Formula & Symmetry & Case & Functional & Calculated energy gap [eV] \\
\hline
tetragonal magnesium mercury tin antimonide MgHgSn$_{2}$Sb$_{4}$ & I$\bar{4}$, #82 & - & r2SCAN meta-GGA & 0.00 \\
Hf2TlC & P63/mmc & - & HSE06 hybrid DFT & 0.00 \\
orthorhombic PSF$_{3}$ & Pmn2$_{1}$, #31 & 2 GPa & HSE06+D3 & 6.08 \\
Fr2NiF6 & Fm-3m & +1.5% biaxial strain in the (001) plane, other dimensions held & HSE06 hybrid DFT & 4.52 \\
orthorhombic VOBr$_{3}$ & Aem2, #39 & - & DFT-LDA & 1.89 \\
tetragonal Na$_{5}$Co$_{2}$S$_{4}$Br & I4mm, #107 & - & HSE06 hybrid DFT & 3.56 \\
rhombohedral RbNa$_{2}$Au$_{3}$BiAs & R3m, #160 & - & DFT-LDA & 0.00 \\
monoclinic C$_{10}$H$_{10}$Br$_{4}$N$_{2}$Pt & C2/m, #12 & lattice fixed to that of C$_{10}$H$_{10}$Cl$_{4}$N$_{2}$Pt & HSE06+D3(BJ) & 1.88 \\